Calculated properties

[r2SCAN+rVV10 with HSE06 band edges] P6/mmm TaB2(0001) on P63/mmc InSe(0001) (remark: this method failed a lab check: a barrier's change between two metals on one substrate): electron injection barrier = 0.52 eV, hole injection barrier = 0.60 eV
[r2SCAN with HSE06 band edges] Ta5B6 contact to AlN (10-10) (remark: this method failed its lab check): electron injection barrier = 2.56 eV, hole injection barrier = 3.05 eV
[r2SCAN+rVV10 with HSE06 band edges] post-perovskite CaPtO3 (010) covered by rhombohedral MoS2 (0001): valence-band edge of the film above that of the substrate = -0.07 eV, conduction-band edge of the film above that of the substrate = -1.77 eV
[DFT (r2SCAN)] Rh2Si contact to Si (001), with Au segregation: interfacial energy per unit area (γ_int) = 0.41 J m⁻²
[hybrid DFT (HSE06)] interstitial Cu atom at the Si0.5Ge0.5-on-Si(111) interface, 1.95×10¹⁴ per cm² (remark: another sort of site lies lower; the alloy is an ordered stand-in): energy of the interstitial configuration in the interior of silicon, measured from the primary interface site = 0.00 eV, interstitial site energy at the interface, referenced to the main interface site = 0.00 eV, energy of an interstitial in bulk Si0.5Ge0.5 relative to the main interface site = 0.20 eV
[r2SCAN+rVV10 with HSE06 band edges] tetragonal NaMgAs (001) covered by tetragonal SrHBr (001): valence-band edge of the film above that of the substrate = -2.88 eV, conduction-band edge of the film above that of the substrate = 0.14 eV
[r2SCAN+rVV10 with HSE06 band edges] P63/mmc CuScO2(11-20) on P-4m2 Ga2AsP(100) [zincblende (110)]: valence-band edge of the film above that of the substrate = -1.17 eV, conduction-band edge of the film above that of the substrate = 0.72 eV
[r2SCAN+rVV10 with HSE06 band edges] MoSTe/WS2 bilayer: conduction-band edge of the top layer above that of the bottom layer = 0.485 eV
[r2SCAN+rVV10] rock salt-structured BaO (110) covered by Ag (111): equilibrium interface separation deq = 2.76 angstrom
[r2SCAN+rVV10] hexagonal Pm (0001)/rhombohedral Bi2Te3 (0001) stack (remark: this method failed a lab check: work of separation): work of separation (WoS) = 1.77 J m⁻²
[r2SCAN+rVV10] orthorhombic Sr2Sn (100)/rhombohedral Sr3P2O8 (01-15) stack: work of separation (WoS) = 0.92 J m⁻², shortest interfacial contact distance = 2.44 angstrom, interfacial dipole energy = -0.37 eV
[DFT (r2SCAN)] NbPt2 on AlN(10-10): interfacial energy per unit area (γ_int) = 2.39 J m⁻²